Crystal & Symmetry & System & Functional & Remark & Calculated largest gap near EF [eV] & Calculated HOMO-LUMO energy gap ΔEHL [eV] \\
\hline
LiTlZnSe2 & P3m1 & - & HSE06 & - & 1.445 & 1.445 \\
cubic magnesium fluorozirconate & - & - & sX-LDA & - & 9.394 & 9.394 \\
In5GaP6 & C222 & neutral P interstitial, 24-atom cell & LDA & - & 0.267 & 0.000 \\
Rb2AgAuH6 & I4/mmm & - & HSE06 & - & 2.864 & 2.864 \\
KCr3S5 & C2/m & - & r²SCAN & not the ground state & 0.986 & 0.986 \\
BaSr3S4 & Cmmm & - & PBE0-1/3 & - & 4.577 & 4.577 \\
Sc3VO6 & R-3 & - & r²SCAN & - & 2.425 & 0.721 \\
BeHg2Te3 & P1 & - & HSE06 & - & 0.819 & 0.819 \\